{"formula": "HgLi2I4", "sg": "I-4, #82", "xc": "revPBE+D3(BJ)", "elastic stiffness coefficient c13 [GPa]": 14.90, "elastic stiffness coefficient c33 [GPa]": 21.86, "elastic stiffness coefficient c44 [GPa]": 7.54, "Poisson's ratio (Voigt–Reuss–Hill average)": 0.356, "polycrystalline P-wave velocity [km/s]": 2.242, "transverse elastic wave velocity in the polycrystal [km/s]": 1.059}